Calculated properties

Calculations on N on the O site (N_{O}) in Ga2 O6 Sr3 (I4/mmm, tetragonal) (site 8g at 0 0.5 0.08) with HSE06 yield a (−/0) charge transition level above the VBM of 2.06 eV and a (−/0) charge transition level below the CBM of 0.79 eV.
Calculations on Sb on the Sn site (Sb_{Sn}) in In2 P4 Sn1 Zn1 (I4̄2m, tetragonal) with r2SCAN with HSE06 band edges yield a (0/+) charge transition level above the VBM of 1.16 eV and a (0/+) charge transition level below the CBM of 0.30 eV.
With r2SCAN, we obtain for F on O's site next to interstitial H in wurtzite BeO (P63mc) (remark: some electrons of F_O–H_i(-4) may be the host's own; F_O–H_i(-4) may not be converged) a (4−/2−) charge transition level above the VBM of 8.35 eV.
Calculations on a Ti self-interstitial (Tiᵢ) in orthorhombic Y₂TiO₅ with DD-RSH-CAM (remark: further charges may be stable) yield a (3+/4+) charge transition level above the VBM of 3.17 eV, a (3+/4+) charge transition level below the CBM of 3.74 eV, a (2+/3+) charge transition level above the VBM of 4.27 eV, a (2+/3+) charge transition level below the CBM of 2.64 eV, a (+/2+) charge transition level above the VBM of 4.83 eV and a (+/2+) charge transition level below the CBM of 2.08 eV.
With HSE06, we obtain for O on the As site (O_{As}) in As1 In2 P1 (I4̄2d, tetragonal) a (0/+) charge transition level above the VBM of 0.91 eV and a (0/+) charge transition level below the CBM of 0.00 eV.
Calculations on interstitial H (Hᵢ) in anorthite (CaAl₂Si₂O₈) (P1̄, triclinic) with HSE06 yield a (−/+) charge transition level above the VBM of 4.67 eV and a (−/+) charge transition level below the CBM of 2.06 eV.
Calculations on a N–N defect pair (N_{O}–N_{O}) in rutile GeO₂ with PBE0 yield a (2+/3+) charge transition level above the VBM of 1.38 eV, a (0/2+) charge transition level above the VBM of 1.84 eV, a (−/0) charge transition level above the VBM of 2.55 eV and a (2−/−) charge transition level above the VBM of 2.92 eV.
Calculations on Sr vacancy in SrCF (C2/m) with HSE06 (remark: further charges may be stable) yield a (0/2+) charge transition level above the VBM of 2.77 eV, a (0/2+) charge transition level below the CBM of 2.25 eV, a (2−/0) charge transition level above the VBM of 3.90 eV and a (2−/0) charge transition level below the CBM of 1.12 eV.
With DD-RSH-CAM, we obtain for a Zn-on-N antisite (Zn_{N}) in N12 O1 P6 Zn4 (I4̄3m, cubic) (remark: further charges may be stable) a (+/3+) charge transition level above the VBM of 3.07 eV, a (+/3+) charge transition level below the CBM of 2.62 eV, a (−/+) charge transition level above the VBM of 3.75 eV, a (−/+) charge transition level below the CBM of 1.94 eV, a (3−/−) charge transition level above the VBM of 5.27 eV and a (3−/−) charge transition level below the CBM of 0.42 eV.
With r2SCAN with HSE06 band edges, we obtain for P on the O site (P_{O}) in bixbyite Y₂O₃ (remark: further charges may be stable) a (+/3+) charge transition level above the VBM of 2.34 eV, a (+/3+) charge transition level below the CBM of 3.31 eV, a (−/+) charge transition level above the VBM of 3.41 eV and a (−/+) charge transition level below the CBM of 2.24 eV.
With r2SCAN with HSE06 band edges, we obtain for a Mg self-interstitial (Mgᵢ) in high-pressure clinoenstatite (MgSiO₃) (remark: further charges may be stable) a (0/2+) charge transition level above the VBM of 4.28 eV and a (0/2+) charge transition level below the CBM of 2.36 eV.
With r2SCAN with HSE06 band edges, we obtain for O vacancy in dolomite CaMg(CO3)2 (R-3) a (+/2+) charge transition level above the VBM of 2.27 eV, a (+/2+) charge transition level below the CBM of 4.94 eV, a (0/+) charge transition level above the VBM of 2.72 eV, a (0/+) charge transition level below the CBM of 4.50 eV, a (−/0) charge transition level above the VBM of 5.86 eV and a (−/0) charge transition level below the CBM of 1.35 eV.